Computed values

Task: estimate the PBEsol ΔSCF on r²SCAN+rVV10 geometries result for a C atom (in C9H24HfN3; bonded to 2 H, N and C; one of 3 alike) of the adsorbed product of the step Hf(NEtMe)4 → Hf(NEtMe)3* + NEtMe* on fully dehydroxylated α-quartz SiO2(0001) face with surface siloxane bridges (0.70 nm⁻² coverage) (remark: its lab check passed, but had no case like this; the product may have lower forms).
Answer: C 1s binding energy (referenced to the vacuum level of the adsorbate-free surface, calibrated to one measured line) 290.93 eV